First-principles data

Formula  Case  Method  Remark  Result
clean β-Si3N4(0001) slab  band of the rock of CH3 bonded to N (mixed with the rock of CH3 bonded to C; twist of CH2 bonded to C and N; the highest in wavenumber of 3 such; one mode per cell) at the reacting site after the step Hf(NEtMe)4 → Hf(NEtMe)3* + NEtMe*, in-plane cell area of 1.5 nm²  DFT-PBEsol  not checked against measurements; the product may have lower forms  infrared intensity per cell for polarization perpendicular to the surface 1.7 km/mol
otherwise hydrogen-terminated Si(110) surface  band of the Si-Cl stretch of Cl bonded to Si (mixed with the motion of the slab's own bonds; one mode per cell) at the reacting site before the step Cl* + H* → HCl(g) (at two bonded surface atoms (Si-Cl and Ge-H)), in-plane cell area of 1.3 nm²  r2SCAN+rVV10  not checked against measurements; this method's intensities are noisy on Si and Ge, and weak ones by twofold or more  infrared intensity per cell for polarization perpendicular to the surface 15 km/mol
(101) surface of α-cristobalite SiO2 with 4.9 Q³ silanols/nm²  band of the rock of SiH2 bonded to two O (mixed with the bend of OH bonded to Si; one mode per cell) at the reacting site after the step O-SiH3* + H2O → O-SiH2(OH)* + H2 (earlier: SiH3(NiPr2) binds at O-H and loses NiPr2 as HNiPr2), in-plane cell area of 1.6 nm²  DFT-PBEsol  not checked against measurements; the product may have lower forms  infrared intensity per cell for polarization perpendicular to the surface 8.9 km/mol
hydroxylated m-HfO2(-111) (2.3 terminal OH and 2.3 μ-OH per nm²)  band of the bend of OH bonded to two Hf (the 2nd highest in wavenumber of 5 such; 2 modes per cell) at the reacting site after the step O-H* + HfI4 → O-HfI3* + HI, in-plane cell area of 1.3 nm²  DFT-PBEsol  not checked against measurements; the product may have lower forms; rough, from few k-points  in-plane IR intensity per cell (x + y) 620 km/mol
hydroxylated α-Al2O3(0001), with 15.3 bridging OH per nm²  band of the O-H stretch of OH bonded to two Al (the lower in wavenumber of 2 such; 7 modes per cell), 1.4 nm² cell  rev-vdW-DF2  not checked against measurements  infrared intensity per cell for polarization perpendicular to the surface 42 km/mol
hydroxylated MgO(111), with 13.1 bridging OH per nm²  band of the bend of OH bonded to Hf and three Mg (the higher in wavenumber of 2 such; one mode per cell) at the reacting site after the step O-H* + HfCl4 → O-HfCl3* + HCl, in-plane cell area of 0.9 nm²  DFT-PBEsol  not checked against measurements; the product may have lower forms; rough, from few k-points  in-plane IR intensity per cell (x + y) 170 km/mol
bare Mo(110)  band of the wag of NH2 bonded to two Mo (one mode per cell) at the reacting site after the step NH3 → NH2* + H* (NH3 dissociates at a bond to H), 1.1 nm² cell  rev-vdW-DF2  not checked against measurements; the product may have lower forms  infrared intensity per cell for polarization perpendicular to the surface 0.2 km/mol
AlN(10-10), with one NH2 on each top Al and one H on each top N  band of the N-H stretch of hydrogen-bonded NH2 bonded to Al (one mode per cell) at the reacting site after the step N-H* + HfCl4 → N-HfCl3* + HCl, 0.9 nm² cell  rev-vdW-DF2  not checked against measurements; the product may have lower forms  infrared intensity per cell for polarization perpendicular to the surface 1.2 km/mol
GaN(0001) covered by 3/4 ML NH2 + 1/4 ML NH3 at Ga atop sites  band of the N-H stretch of hydrogen-bonded NH2 bonded to Ga (3 modes per cell), in-plane cell area of 1.0 nm²  rev-vdW-DF2  not checked against measurements; the slab has an unscreened polarization field  infrared intensity per cell for polarization perpendicular to the surface 0.0 km/mol
SH/H-terminated Ge(100)-(2×1) (one of each per dimer, all SH on the same side of the dimer row)  band of the S-H stretch of SH bonded to Ge (4 modes per cell), in-plane cell area of 1.3 nm²  r2SCAN+rVV10  not checked against measurements; this method's intensities are noisy on Si and Ge, and weak ones by twofold or more  infrared intensity per cell for polarization perpendicular to the surface 0.4 km/mol
clean Si0.75Ge0.25(001)-2×1  band of the symmetric Ge-H stretch of GeH3 bonded to Si (one mode per cell) at the reacting site after the step GeH4(g) → GeH3* + H* (at the two atoms of one dimer (bare Si and bare Si)), in-plane cell area of 2.4 nm²  r2SCAN+rVV10  not checked against measurements; this method's intensities are noisy on Si and Ge, and weak ones by twofold or more; the product may have lower forms  infrared intensity per cell for polarization perpendicular to the surface 6.5 km/mol
hydroxylated wurtzite ZnO(10-10) surface with 3.0 terminal OH, 3.0 bridging OH and 3.0 adsorbed H2O per nm²  band of the torsion of OH2 bonded to Zn (mixed with the bend of OH bonded to Zn; 4 modes per cell), in-plane cell area of 1.3 nm²  DFT-PBEsol  not checked against measurements  infrared intensity per cell for polarization perpendicular to the surface 14 km/mol